- dicopper tin trisulfide (Fdd2, orthorhombic): DFT-r2SCAN computed electronic band gap E$_g$ with SOC included 0.00 eV
- RuS$_4$Ta (Amm2, orthorhombic): r2SCAN+rVV10 computed electronic band gap E$_g$ with SOC included 0.00 eV
- PaPu$_2$Rb$_3$Se$_6$ (C2/m, monoclinic): r2SCAN+rVV10 computed electronic band gap E$_g$ with SOC included 0.00 eV
- Ag$_3$Mg$_2$S$_6$Sn (C2/m, monoclinic): DFT-r2SCAN computed electronic band gap E$_g$ with SOC included 0.00 eV
- skutterudite Ge$_{12}$Pt$_4$Sr: DFT-r2SCAN computed electronic band gap E$_g$ with SOC included 0.00 eV; vs measured: band gap = 0 eV (filled skutterudite, a metal, no gap)
- HfPt$_2$Si (Cmcm, orthorhombic): DFT-r2SCAN computed electronic band gap E$_g$ with SOC included 0.00 eV
- Au$_5$BiGa (P4/mmm, tetragonal): DFT-r2SCAN computed electronic band gap E$_g$ with SOC included 0.00 eV
- Pt$_2$ScZn (P4/mmm, tetragonal): DFT-r2SCAN computed electronic band gap E$_g$ with SOC included 0.00 eV
- Na4Rh3IrS8 (R-3m): DFT-HSE06 computed electronic band gap E$_g$ with SOC included 1.83 eV
- Hf$_4$In$_5$Sc (P4/mmm, tetragonal): DFT-r2SCAN computed electronic band gap E$_g$ with SOC included 0.00 eV
- InTe$_3$W$_3$ (P6$_3$/m, hexagonal): DFT-HSE06 computed electronic band gap E$_g$ with SOC included 0.00 eV
- Ta2Nb3Au (P4/mmm): DFT-r2SCAN computed electronic band gap E$_g$ with SOC included 0.00 eV
- germanium ditelluride (Ibam, orthorhombic): DFT-HSE06 computed electronic band gap E$_g$ with SOC included 0.00 eV; vs measured: GeTe2 (phase not stated): optical gap = 0.82 eV (film, annealed at 100 °C, partly crystallised, Tauc plot)
- In7GaSn4 (C2/m): DFT-r2SCAN computed electronic band gap E$_g$ with SOC included 0.00 eV
- Ba$_2$IrS (P2$_1$/m, monoclinic): r2SCAN+rVV10 computed electronic band gap E$_g$ with SOC included 0.00 eV
- ScPd8Sb2 (Immm): DFT-r2SCAN computed electronic band gap E$_g$ with SOC included 0.00 eV